DFT results

KLaSn2O6 (space group P4/mmm) was studied in MACE-MPA-0 (machine-learned potential), where its bulk modulus equals 148 GPa.
Within Stillinger-Weber (force field), Cd5SSeTe3 (space group Cm) is found to have a bulk modulus of 48 GPa.
MnPtZn2 (space group I4/mmm) (at 3 GPa) was studied in SevenNet-l3i5 (machine-learned potential), where its bulk modulus equals 145 GPa.
Within SevenNet-l3i5 (machine-learned potential), VIr3Ga2 (space group P4/mmm) (at 5 GPa) is found to have a bulk modulus of 256 GPa.
Within SevenNet-0 (machine-learned potential), Li2CdSiTe4 (space group P1) is found to have a bulk modulus of 14 GPa.
Sr2LiAuP2 (space group Pmm2) was studied in PET-MAD-S 1.6 (machine-learned potential), where its bulk modulus equals 53 GPa.
LuSc5Se4P4 (space group P-1) was studied in MACE-MPA-0 (machine-learned potential), where its bulk modulus equals 50 GPa.
WNi7 (space group Fm-3m) was studied in SevenNet-l3i5 (machine-learned potential), where its bulk modulus equals 227 GPa.
MoAg2 (space group Immm) was studied in EAM (force field), where its bulk modulus equals 119 GPa.
PbNbF6 (space group Fm-3m) was studied in PET-MAD-S 1.6 (machine-learned potential), where its bulk modulus equals 53 GPa.
Within DFT (PBEsol), Y2AlSi (space group Amm2) is found to have a bulk modulus of 81 GPa.
Within DFT (r2SCAN), Sc3Co2Zn (space group P4/mmm) (remark: not the ground state; doubtful) is found to have a bulk modulus of 108 GPa.
Within MACE-MPA-0 (machine-learned potential), Hg2Zn3S2Te3 (space group R3m) is found to have a bulk modulus of 43 GPa.
Within MACE-MPA-0 (machine-learned potential), YMn2Co2 (space group I4/mmm) (remark: not the ground state) is found to have a bulk modulus of 80 GPa.
In2Ga3As2Sb3 (space group R3m) was studied in PET-MAD-S 1.6 (machine-learned potential), where its bulk modulus equals 50 GPa.
Mn4AgC2As (space group P-6m2) was studied in hybrid DFT (HSE06) (remark: doubtful), where its bulk modulus equals 65 GPa.
CuFeBr2I2 (space group P1) was studied in DFT (r2SCAN), where its bulk modulus equals 9 GPa.
Nb2Cu5Al (space group Pmmm) was studied in PET-OMat-S (machine-learned potential), where its bulk modulus equals 142 GPa.
Within MACE-MPA-0 (machine-learned potential), Lu3PdNi2 (space group P4/mmm) (on the lattice of Sc3PdNi2) is found to have a bulk modulus of 153 GPa.
Within PET-OMAD-S (machine-learned potential), Ba2AuAg3Ge4 (space group P-4m2) is found to have a bulk modulus of 66 GPa.
Within r²SCAN+rVV10, CoCl3 (space group R-3) is found to have a bulk modulus of 31 GPa.
CoCuP (space group F-43m) (on the lattice of CoCuAs) was studied in optPBE-vdW (remark: doubtful), where its bulk modulus equals 66 GPa.
Hf4MoGa (space group P4/mcc) was studied in SevenNet-0 (machine-learned potential), where its bulk modulus equals 108 GPa.
Within DFT (r2SCAN), Sc5Sn4 (space group C2/m) is found to have a bulk modulus of 72 GPa.
Within PET-OMat-S (machine-learned potential), NiAuSn4 (space group P4/mmm) is found to have a bulk modulus of 68 GPa.
Within PET-OMat-S (machine-learned potential), CsIn4I5 (space group R-3m) is found to have a bulk modulus of 12 GPa.
Pb2FeH6 (space group Fm-3m) was studied in PET-OMat-S (machine-learned potential), where its bulk modulus equals 52 GPa.
PtAg6 (space group I4/mmm) was studied in PET-OMat-S (machine-learned potential), where its bulk modulus equals 102 GPa.
Within DFT (PBEsol), Fe6Ga2N (space group Fm-3m) (remark: doubtful: the cell is unstable against strain in DFT) is found to have a bulk modulus of 234 GPa.
Within vdW-DF2, IrGe (space group Pnma) is found to have a bulk modulus of 113 GPa.
Cs2ScI5 (space group P4/mmm) was studied in DFT (PBEsol), where its bulk modulus equals 10 GPa.
Ba4AsBr5 (space group Immm) was studied in SOGGA, where its bulk modulus equals 23 GPa.